Calculated properties

compound	space group	system	method	remark	result
HfO2	Pca21	Y on Hf's site next to Zr on Hf's site, charge 0, spin 1/2, about C1 symmetry, nucleus: Zr with 7 O at 2.04 to 2.25 Å, part of the defect, 4.38 Å from the atom with the most spin	HSE06	the electron may be partly the host's own; the isotropic part lacks core polarization	⁹¹Zr anisotropic hyperfine coupling constant b (A∥ = a + 2b) -0.14 MHz
zinc diffusion along the (10-13)[1-210] symmetric tilt grain boundary in hexagonal close-packed ruthenium	-	-	RPBE	the same calculation in r2SCAN missed its lab check	segregation energy, E_seg, with respect to the most stable bulk site in Ru (negative for attraction) -0.60 eV
hydroxylated (0001) slab of wurtzite ZnO (bridging OH: 5.6 nm⁻²)	-	Si atom (bonded to N and 3 C) of intact adsorbed SiMe3(NMe2), coverage 0.92 per nm²	r2SCAN ΔSCF on r2SCAN+rVV10 geometries	its lab check passed, but had no case like this; the slab has an unscreened polarization field; the slab's own field lowers the top's lines by roughly 0.2 eV against the substrate's; a bond of the surface opens	binding energy E_b of the silicon 2p3/2 level with respect to the vacuum level of the surface without adsorbates (calibrated to one measured line) 104.88 eV
HfZrO4	#7	La substituting for Hf, polar orthorhombic phase, Hf and Zr in alternate (001) planes, charge +1, spin 1, about C1 symmetry, nucleus: Zr with 7 O at 2.03 to 2.28 Å, 8.3 Å from the atom with the most spin	HSE06	a lower, rearranged state exists; the defect's images may have set the spin's place	f-projected spin magnetization within the atom's PAW sphere 0.001 electrons
*SiF3I → *SiF3 + *I on the Co/Si-terminated CoSi2(110) facet	-	-	optB88-vdW//rev-vdW-DF2	the same calculation in rev-vdW-DF2 missed its lab check	E_a from the adsorbed reactant 0.32 eV; apparent activation barrier, referenced to the gas-phase reactant -0.27 eV
α-quartz GeO2	P3121	P on Ge's site next to Y on Ge's site, charge 0, C1 symmetry, local vibrational mode: the 9th highest of 9, in a phonon gap	r2SCAN	-	fractional contribution of a nearby germanium atom to the kinetic energy of the mode (lesser of 2 such contributions) 0.07
β-Si3N4(0001) with 6.0 NH2 and 6.0 NH per nm²	-	band of the symmetric N-H stretch of weakly hydrogen-bonded NH2 bonded to Hf and Si (one mode per cell) at the reacting site before the step N-Hf(NH2)(NMe2)2* + NH3 → N-Hf(NH2)2(NMe2)* + HNMe2 (earlier: Hf(NMe2)4 binds at N-H and loses NMe2 as HNMe2, then NH3 replaces the grafted group's NMe2 with NH2, releasing HNMe2), 1.5 nm² cell	r2SCAN+rVV10	not checked against measurements	infrared intensity I_⊥ (per cell, field perpendicular to the surface plane) 0.0 km/mol
Ta2C	#164	interstitial Nb (Nb_i) diffusion	r2SCAN	-	Bader charge of Nb in the lowest-energy configuration -0.64 e; μ(Nb) in the lowest-energy state 0 Bohr magnetons; defect relaxation volume in the ground state 24.3 Å3; shortest Nb-C distance in the lowest-energy state 2.41 Å; shortest Nb-Ta distance in the lowest-energy state 2.44 Å
NH2O⁻ attack on cluster-modeled low-k organosilicate (Si(OSiH3)2(OH)-CH3) in water with Si-C bond rupture	-	3 further explicit waters, etchant at 1 mol/L, associative path	ωB97M-V/C-PCM//B3LYP-D4	this method missed its lab check	ΔG of the reactant complex vs. separated reactants (25 °C) -22.5 kJ mol⁻¹; Gibbs energy of the first transition state relative to the separated reactants (2 Si-O bonds form and H transfer, 25 °C) 108.3 kJ/mol; relative Gibbs energy of the intermediate adduct (25 °C, separated reactants taken as zero) 59.9 kJ mol⁻¹; Gibbs energy of the Si–C cleavage/H-transfer transition state (TS2) at 25 °C measured from the reactants at infinite separation 125.1 kJ mol⁻¹; product-complex free energy at 25 °C, referenced to the free reactants -96.7 kJ mol⁻¹
amorphous In-Ga-Zn oxide (In:Ga:Zn = 3:2:1)	-	O atom (bonded to 2 In and 1 Ga; 3.58 Å from the defect) at an O vacancy (charge 0; the missing O was bonded to 1 In and 2 Ga; nearest metals Ga at 1.5 Å, Ga at 1.7 Å, In at 2.7 Å, Ga at 3.3 Å and Zn at 3.6 Å)	r2SCAN	such values missed their lab check; a learned potential made the glass	electric quadrupole coupling constant C_Q of the O-17 nucleus 4.28 MHz; quadrupolar asymmetry parameter η_Q 0.36
sapphire (Al2O3)	-	Ni interstitial, charge +1, spin 1/2, about Ci symmetry, nucleus: Al with 6 O at 1.83 to 2.03 Å, 2.81 Å from the atom with the most spin, mean of 2 alike	PBEsol on HSE06 geometries	the isotropic part lacks core polarization	isotropic component of the aluminum-27 hyperfine interaction -1.34 MHz; ²⁷Al anisotropic hyperfine constant b (A∥ = a + 2b) 0.80 MHz
Cl/Ge(100)-(2×1) with Cl-Ge-Ge-Cl dimers	-	etch step (*Ge)2(*GeCl)GeCl + NH3(g) → (*Ge)2(*GeCl)Ge(NH2) + HCl(g) (NH3 replacing Cl), 1.28 nm² cell	rev-vdW-DF2//r2SCAN+rVV10	r2SCAN+rVV10 missed its lab check on barriers; the saddle may be that of another motion	barrier height referenced to an intermediate 0.92 eV
gaseous SbO2	-	name: antimony dioxide	G0W0@ωB97X-D3(BJ)//ωB97X-D3(BJ)	not checked against measurements	electron binding energy of occupied level 1, numbered downward from the highest with degenerate levels taken together 10.6 eV; electron binding energy of occupied level 2, numbered downward from the highest with degenerate levels taken together 11.2 eV; electron binding energy of occupied level 3, numbered downward from the highest with degenerate levels taken together 11.7 eV; electron binding energy of occupied level 4, numbered downward from the highest with degenerate levels taken together 11.8 eV; electron binding energy of occupied level 5, numbered downward from the highest with degenerate levels taken together 12.7 eV; electron binding energy of occupied level 6, numbered downward from the highest with degenerate levels taken together 13.3 eV
the reaction TiCpCl3* → TiCpCl2* + Cl* on Al-terminated γ-TiAl(110) precovered with 6.6 H per nm²	-	1.37 nm² cell	rev-vdW-DF2	counts from the reactant's rearranged layer; the top may be too high, as its layer is in a higher form than the reactant's	Ti-Cl bond length in the transition state (breaking bond) 3.42 Å; magnitude of the imaginary frequency at the transition state in the rigid-slab approximation 35 cm-1; net charge on the adsorbate at the saddle point (Bader partitioning) -1.50 e; ZPE(TS) − ZPE(reactant state) -0.01 eV
aqueous equilibrium [Ge(C2O4)(OH)3(H2O)]⁻ + C2H2O4 ⇌ [Ge(C2O4)2(OH)(H2O)]⁻ + 2 H2O	-	ligand, in any protonation state: oxalate	ωB97M-V/SMD//B3LYP-D4 with 12 explicit outer waters plus a DLPNO-CCSD(T) correction found without them	not checked against measurements, and ωB97M-V/SMD's mean absolute error on binding constants is 2.5 log units	decimal logarithm of the equilibrium constant K at 25 °C 5.7
GaAs(110) surface without adsorbates	-	reaction Si2H6(g) → SiH3* + SiH3* (dissociative adsorption; SiH3 goes to the Ga atom and SiH3 to the As atom) at two bonded surface atoms (bare Ga and bare As), 1.35 nm² cell	RPBE//r2SCAN+rVV10	r2SCAN+rVV10 missed its lab check on barriers	transition-state energy relative to the adsorbed state 1.38 eV; apparent barrier referenced to separated reactants 1.57 eV; E_a,rev 1.63 eV; overall barrier height, largest energy difference between any state and a later, higher one 1.57 eV
aqueous-phase oxidation of Ga(OH)2(H2O)-AsH2 (a model cluster for GaAs) with Cl2 at the Ga-As bond	-	3 further explicit waters, etchant at 1 mol/L, multistep oxidation	ωB97M-V/C-PCM//B3LYP-D4	this method missed its lab check; no saddle was found, so a constrained structure stands in for it; in ωB97M-V/SMD it lies below a neighboring minimum, so is no barrier from that side; includes the metal's uptake of water; the metal may hold too few waters	relative Gibbs free energy of TS1 vs. separated reactants (As–Cl formation with Cl–Cl cleavage, 25 °C) -4.1 kJ mol⁻¹
gas-phase reaction HfCl2F2 + HF → HfClF3 + HCl	-	-	ωB97M-V//ωB97X-D3(BJ)	this method missed its lab check on activation energies	activation enthalpy at 298 K relative to the separated reactants on the singlet surface -11.9 kJ mol⁻¹
clean Rh(111)	-	band of the C-H stretch of CH3 bonded to two Rh (the higher in wavenumber of 2 such; one mode per cell) at the reacting site after the step AlMe3 → AlMe2* + Me*, 1.0 nm² cell	rev-vdW-DF2	the product may have lower forms	mean bond length ⟨r⟩ of the stretching bonds 1.104 Å
amorphous In-Ga-Zn oxide (In:Ga:Zn = 5:1:3)	-	96 O atoms, defect-free, quenched sample 6	r2SCAN with semicore states	such values missed their lab check; a learned potential made the glass	¹⁷O C_Q magnitude averaged over all sites 3.07 MHz; average magnitude of C_Q(¹⁷O) for the 26 O atoms bonded to 3 metals 4.54 MHz; average magnitude of C_Q(¹⁷O) for the 67 O atoms bonded to 4 metals 2.53 MHz; average magnitude of C_Q(¹⁷O) for the 3 O atoms bonded to 5 metals 2.52 MHz
Al(CH3)2Cl* decomposition to Al(CH3)2* + Cl* over Al/Sc-terminated Al3Sc(111) with 10.3 atoms/nm² of predeposited scandium	-	1.16 nm² cell	harmonic transition-state theory on r2SCAN+rVV10//rev-vdW-DF2	the same calculation in rev-vdW-DF2 missed its lab check on clean surfaces' barriers; the surface itself rearranges; may include the slab's own magnetism; the program warned about an electronic state; an adsorbed state may be short-lived; it may split as it lands; no saddle was found on the path; may be too fast, as any rise to the separated fragments isn't counted	log10 of the forward rate constant in s⁻¹ at 200 °C 11.5; log10 of the forward rate constant in s⁻¹ at 300 °C 12.0; log10 of the forward rate constant in s⁻¹ at 400 °C 12.4
clean Ir(111)	-	band of the bend of CH bonded to two C and Ir (mixed with the skeletal bend at CH bonded to two C and Ir; the 6th highest in wavenumber of 6 such; one mode per cell) at the reacting site after the step Pt(MeCp)Me3 → Pt(MeCp)Me2* + Me*, 1.0 nm² cell	PBEsol	such values missed their lab check in r2SCAN+rVV10; other bonds also changed, which the equation doesn't show; the product may have lower forms	vibrational frequency in the harmonic approximation 579 cm-1
the reaction Mo(cyclo[CCHCHCHCHCH])(C6H6)* → Mo(C6H6)* + cyclo[CCHCHCHCHCH]* on Mo/Si-terminated tetragonal MoSi2(110)	-	-	rev-vdW-DF2	-	Mo-C bond length in the transition state (breaking bond) 2.99 Å; magnitude of the imaginary frequency at the transition state in the rigid-slab approximation 97 cm-1; net charge on the adsorbate at the saddle point (Bader partitioning) -0.19 e; ZPE(TS) − ZPE(reactant state) -0.01 eV
amorphous SiO2 surface bearing 4.1 OH per square nanometre	-	etch step (*O)2Si(OH)2 + HF(g) → (*O)SiF(OH)2 + *OH (HF breaking the Si-O back bond), at a site where one Si atom starts bonded to O at 1.60, O at 1.63, O at 1.64, O at 1.64 Å, 1.45 nm² cell	RPBE//r2SCAN+rVV10	not checked against measurements; one patch of a glass that a learned potential made; one site of one small amorphous model; the surface is metastable, as it has a lower form	binding energy of the reactant on the surface before reaction (negative if bound) -0.47 eV; reaction energy from the separated reactants to the product -0.18 eV; product energy relative to the isolated reactants, at the most favourable site found -0.79 eV
(111)-oriented SrTiO3/BaZrO3 perovskite superlattice	-	1 and 1 cation planes in turn, stress-free	PBEsol	not checked against measurements	energy with respect to 0.5 SrTiO3 + 0.5 BaZrO3 in their perovskite phases 124.7 meV per formula unit
Si-site C complexed with H in the vicinity of the interface between SiO2 and basal-plane 4H-SiC	-	3.8 Å into the 4H-SiC from interface 2, the C face, (000-1), of 4H-SiC against SiO2	r2SCAN	one site in one model; its depth differs with its charge; the passivant doesn't stay bonded at the defect; not checked against measurements	energy gain on capture of a free H atom (positive if bound) without change of the charge state +1 3.54 eV
MgZn3Se4	#215	As substituting for Se, an ordered alloy	r2SCAN	-	net atomic charge of As from Bader analysis, defect charge state +2 -0.28 e; net atomic charge of As from Bader analysis, defect charge state 0 -0.82 e; net atomic charge of As from Bader analysis, defect charge state -1 -1.14 e
interfacial Ag at coincident Ru(0001)/3C-SiC(111) (Si-terminated)	-	one solute atom per 0.76 nm², matched at 4:3 surface cells, rotated by 30°, SiC strained by 1.4% and 1.4%	PBEsol	the same calculation in r2SCAN missed its lab check; an idealized interface, with no sites tried inside the SiC	change in Griffith work of interfacial separation per solute atom (Rice-Wang, negative if embrittling), solute on the ruthenium fracture surface -0.67 eV
unpassivated Si(100) reconstructed into asymmetric dimers with p(2×2) periodicity	-	band of the rock of CH2 bonded to C and N (mixed with the rock of CH3 bonded to C; 4 modes per cell) at the reacting site after the step Hf(NEtMe)4 → Hf(NEtMe)3* + NEtMe*, 1.2 nm² cell	PBEsol	not checked against measurements; the product may have lower forms	infrared intensity I_⊥ (per cell, field perpendicular to the surface plane) 1.9 km/mol
rhombohedral LaAlO3	#167	Br interstitial, in the lowest form on its migration path	PBEsol	rough, as the host's stress is far from linear; a rival form or path lies close; not checked against measurements	V_rel (q = -1, E_F = VBM) 32.6 Å3; V_rel (q = -1, E_F = CBM) 33.8 Å3
amorphous-phase GeSe	-	reaction Ge-Se + H2 → Ge-H + H-Se of one molecule with one Ge-Se bond, at one 2.4 Å bond picked for a low product, with the attacked Ge bonded to 4 Se, and the leaving Se to 2 Ge at an angle of 94° to the bond	r2SCAN on r2SCAN+rVV10 geometries	not checked against measurements; a learned potential made the glass	reactant complex energy with respect to the isolated molecule and the empty glass 0.27 eV
the aqueous cleavage of the Si-H bond of SiH(NH2)2-H (a cluster model of hydrogen-rich nitride or polysilazane) by HF	-	3 further explicit waters, etchant at 1 mol/L, associative path	r2SCAN-D4/SMD//B3LYP-D4	this method missed its lab check; probably overstates the barrier, as another protonated group would leave first	Gibbs free energy barrier at 25 °C (largest rise from the reactants or any preceding minimum) 77.3 kJ mol⁻¹; decadic logarithm of the Eyring–Polanyi rate per bond in s⁻¹ at 25 °C with etchant at 1 mol dm⁻³ -0.8